DFT results

PET-OMAD-S (machine-learned potential) gives Al₅N₂P₃ (#160) (ε_[11-20] = -0.8%, uniaxial) a volume of 16.0 Å³/atom. MS2 gives Zn2SeTe (P4/mmm) a volume of 20.5 Å³/atom. PBEsol predicts that Cd₄SnSe₅ (#139) has a lowest optical phonon at the zone centre (negative if imaginary) of 32.60 cm⁻¹. PBEsol+U gives CaY₄Se₇ (#8) a mean electron effective mass of 0.56 m_e. SevenNet-0 (machine-learned potential) predicts that AlIn₂GaO₄F₄ (#8) (remark: doubtful: the cell and its end members may not have kept one structure) has an energy of mixing from AlGa3O4F4 and AlIn3O4F4 in the P3m1 structure of 19.14 meV/atom. r²SCAN predicts that NbSi₂C₃ (#186) has a density of states within about 0.4 eV of the Fermi level of 0.308 states/eV per atom. HSE12s predicts that NbMoRh₂Al₄ (#115) has a volume of 14.8 Å³/atom. TPSS predicts that Cu₄TiTe₄ (#121) (P = 2 GPa) has a theoretical smallest direct gap of 1.215 eV. HSE06 gives In₅Al₂As₄P₃ (#160) a volume of 25.6 Å³/atom. r2SCAN+D3(BJ) gives TiSn₂Se₆ (#12) (ε_[010] = -2.4%, uniaxial) a lowest optical phonon at the zone centre (negative if imaginary) of -108.9 cm⁻¹. r²SCAN predicts that Pt₃SeS₃Te₂ (#156) (+1.2% biaxial strain parallel to (0001)) has a density of states within about 0.2 eV of the Fermi level of 0.365 states/eV per atom. HSE06 gives TiIn₃ (#139) a bulk modulus of 84 GPa. r²SCAN gives AuF3 (P6322) (remark: doubtful) a lowest optical phonon at the zone centre (negative if imaginary) of -118.9 cm⁻¹. SevenNet-0 (machine-learned potential) predicts that Ba₂MgTe₂I₂ (#139) has a lowest optical phonon at the zone centre (negative if imaginary) of -27.74 cm⁻¹. SevenNet-l3i5 (machine-learned potential) gives Heusler Co₂MnGa a lowest optical phonon at the zone centre (negative if imaginary) of 163.8 cm⁻¹. mBEEF predicts that Co3Ni5 (P2/m) has a net magnetic moment of 1.13 μB/atom. ωB97X gives MgCd4O5 (I-4) a theoretical band gap of 6.27 eV. r²SCAN predicts that SiO₂ (#33) has a bulk modulus of 18 GPa. In experiments on SiO2 (amorphous), the bulk modulus is 36.5 GPa (isothermal). PBEsol gives MgZn₄SeTe₄ (#160) a formation energy of -0.51 eV/atom. v2-sregTM predicts that W₂Rh (#227) has a density of states within about 0.2 eV of the Fermi level of 0.676 states/eV per atom. PET-OMAD-S (machine-learned potential) predicts that L21 ZrCu₂In (P = 2 GPa) has a longitudinal speed of sound in a polycrystal of 4.707 km/s, a transverse speed of sound in a polycrystal of 2.375 km/s and an elastic Debye temperature of 316.7 K. PET-OMat-S (machine-learned potential) gives Ta2AlCo5 (C222) a formation energy of -0.23 eV/atom. PET-OMAD-S (machine-learned potential) gives CdAl4Sb4Te (R3m) a volume of 30.0 Å³/atom. r2SCAN+rVV10+SOC gives Rb2AgInBr4 (P2/m) a formation energy of -1.37 eV/atom. r²SCAN gives Ti₂CoS₃ (#182) (remark: not the ground state) a density of states within about 0.4 eV of the Fermi level of 0.506 states/eV per atom, a spin polarisation near the Fermi level of 49.87 %, a highest zone-centre vibration of the computed cell of 345.8 cm⁻¹ and a largest spin moment on one atom of 1.970 μB. HSE06 predicts that WTi₂VC₄ (#25) (using the WMo₂VC₄ cell parameters) has a theoretical band gap of 0.00 eV. DD-RSH-CAM gives KBrF6 (R-3m) a theoretical band gap of 7.89 eV. SevenNet-0+D3(BJ) (machine-learned potential) gives C2BrNO (P-1) (remark: doubtful: it relaxed to a cell whose proportions differ from the given one's by over 8%) a volume of 17.6 Å³/atom. r²SCAN predicts that CaCo₂SiSn (#107) has a formation energy of -0.32 eV/atom. BLYP predicts that Ti₆Al₃C₂N (#8) has a density of states within about 0.4 eV of the Fermi level of 0.467 states/eV per atom. r²SCAN gives Ba₂LaRuO₆ (#148) (ε_[11-20] = +2%, uniaxial) (remark: not the ground state) a net magnetic moment of 0.30 μB/atom. v2-sregTM predicts that Al₅N₂AsSb₂ (#160) has a density of states within about 0.2 eV of the Fermi level of 0.299 states/eV per atom.